compound, system, functional, remark, ¹⁷O quadrupolar coupling constant C_Q [MHz]
amorphous indium gallium zinc oxide with an atomic ratio of In:Ga:Zn = 2:1:1, "O atom (bonded to 1 In, 2 Ga and 1 Zn at 1.85 to 2.29 Å), defect-free, melt-quenched sample 8", r2SCAN with semicore states, such values missed their lab check; a learned potential made the glass, -3.10